First-principles data

Formula	Space group	Theory	Result
RbAg(NO3)2	P2_1/c, #14	r²SCAN	elastic stiffness C11 37.6 GPa; elastic stiffness C12 24.5 GPa; elastic stiffness C13 19.6 GPa; elastic stiffness C22 46.7 GPa; elastic stiffness C23 18.3 GPa; elastic stiffness C33 32.8 GPa
VFeAs2	Pmn2_1, #31	r²SCAN	bulk modulus 124 GPa